DFT results

VTaP2 (Pmc21) was studied in r2SCAN, where its crystal density equals 8.223 g cm⁻³, its average nearest-neighbor distance equals 2.405 Å, its a equals 3.288 Å, its unit cell dimension b equals 6.225 Å, its unit-cell parameter c equals 5.798 Å and its Ta-site bond length averaged over the 10 nearest neighbours equals 2.711 Å. Within r2SCAN, ordered GeS0.25Se0.5Te0.25 (C2/m) is found to have a crystal density of 5.571 g cm⁻³, an average nearest-neighbor distance of 2.774 Å, an a of 13.32 Å, a unit cell dimension b of 4.002 Å, a unit-cell parameter c of 6.891 Å and an angle β between the conventional lattice vectors a and c of 99.45 °. TiZr2S2Se4 (C2/m) was studied in r²SCAN+D3(BJ), where its crystal density equals 4.812 g cm⁻³, its average nearest-neighbor distance equals 2.561 Å, its a equals 13.59 Å, its unit cell dimension b equals 3.673 Å, its unit-cell parameter c equals 8.755 Å and its angle β between the conventional lattice vectors a and c equals 105.5 °. ordered KMg0.5Cd0.5Sb (P-4m2) was studied in r2SCAN, where its crystal density equals 3.968 g cm⁻³, its average nearest-neighbor distance equals 3.165 Å, its a equals 4.807 Å, its unit-cell parameter c equals 8.302 Å and its Sb-site bond length averaged over the 4 nearest neighbours equals 2.948 Å. Within r2SCAN, PbZn4Te5 (Imm2) is found to have a crystal density of 5.811 g cm⁻³, an average nearest-neighbor distance of 2.694 Å, an a of 4.373 Å, a unit cell dimension b of 23.17 Å, a unit-cell parameter c of 6.242 Å and a Pb-site bond length averaged over the 4 nearest neighbours of 3.124 Å. Pb2HgO2I2 (C2/m) was studied in r²SCAN+rVV10, where its crystal density equals 8.345 g cm⁻³, its average nearest-neighbor distance equals 2.498 Å, its a equals 12.11 Å, its unit cell dimension b equals 4.097 Å, its unit-cell parameter c equals 8.618 Å and its angle β between the conventional lattice vectors a and c equals 123.0 °. ordered Mg1.5Zn0.5TiO4 (R-3m) was studied in r2SCAN, where its crystal density equals 4.066 g cm⁻³, its average nearest-neighbor distance equals 1.909 Å, its a equals 5.950 Å, its unit-cell parameter c equals 14.46 Å and its Ti-site bond length averaged over the 4 nearest neighbours equals 1.839 Å. Within HSE06+D3, magnesium dibromide (MgBr2) (R-3m) is found to have a crystal density of 3.716 g cm⁻³, an average nearest-neighbor distance of 2.668 Å, an a of 3.833 Å, a unit-cell parameter c of 19.39 Å and a Br-site bond length averaged over the 3 nearest neighbours of 2.668 Å. When MgBr2 (trigonal, P-3m1) is measured, the density is 3.72 g/cm³. Within r2SCAN, AgAl3 (Pmmm) is found to have a crystal density of 4.799 g cm⁻³, an average nearest-neighbor distance of 2.812 Å, an a of 2.812 Å, a unit cell dimension b of 4.029 Å and an Ag-site bond length averaged over the 12 nearest neighbours of 2.860 Å. Within r2SCAN, MoGaN2 (P3m1) is found to have a crystal density of 6.926 g cm⁻³, an average nearest-neighbor distance of 1.942 Å, an a of 3.030 Å, a unit-cell parameter c of 5.838 Å and a Ga-site bond length averaged over the 4 nearest neighbours of 1.909 Å. Within PBEsol, KIBr (C2/m) is found to have a crystal density of 3.023 g cm⁻³, an average nearest-neighbor distance of 3.027 Å, an a of 9.074 Å, a unit cell dimension b of 5.071 Å, a unit-cell parameter c of 12.44 Å and an angle β between the conventional lattice vectors a and c of 109.3 °. HfTi2In3 (P-3m1) was studied in r2SCAN, where its crystal density equals 8.499 g cm⁻³, its average nearest-neighbor distance equals 2.857 Å, its a equals 4.853 Å, its unit-cell parameter c equals 5.926 Å and its mean first-shell distance at the In site equals 3.201 Å. VWN2 (Pmm2) was studied in r2SCAN, where its crystal density equals 11.56 g cm⁻³, its average nearest-neighbor distance equals 2.119 Å, its a equals 2.761 Å, its unit cell dimension b equals 2.817 Å, its unit-cell parameter c equals 4.853 Å and its V-site bond length averaged over the 6 nearest neighbours equals 2.116 Å. SrZn2Cl4F2 (C2/m) was studied in r2SCAN, where its crystal density equals 3.420 g cm⁻³, its average nearest-neighbor distance equals 2.318 Å, its a equals 11.50 Å, its unit cell dimension b equals 4.076 Å, its unit-cell parameter c equals 8.871 Å and its angle β between the conventional lattice vectors a and c equals 111.6 °. Within PBEsol, LaCu2BiO2S2 (P4mm) is found to have a crystal density of 7.436 g cm⁻³, an average nearest-neighbor distance of 2.329 Å, an a of 3.892 Å, a unit-cell parameter c of 8.421 Å and a S-site bond length averaged over the 4 nearest neighbours of 2.374 Å. Within PBEsol, Cr2MoFe6Si3 (Immm) is found to have a crystal density of 7.838 g cm⁻³, an average nearest-neighbor distance of 2.394 Å, an a of 3.999 Å, a unit cell dimension b of 5.478 Å, a unit-cell parameter c of 11.98 Å and an average bond length from Cr to its 8 closest atoms of 2.412 Å.